DFT results

Fe₃Cr₃O₈ (Pmma) | r2SCAN+U | largest site-resolved magnetic moment 4.00 Bohr magnetons | saturation magnetisation μ_0M_s 0.47 T | energy gain of the FM state over the most stable alternative spin configuration -55 meV per magnetic atom
Ra₂LaBiO₆ (C2/m) | DFT (PBEsol) | ΔHf -2.4 eV atom⁻¹
MgNi₈ (I4/mmm) | DFT (r2SCAN) | magnetic moment 0.5 μB/atom
BiScF6 (Imma) | DFT (PBE) | magnetic moment 0.0 μB/atom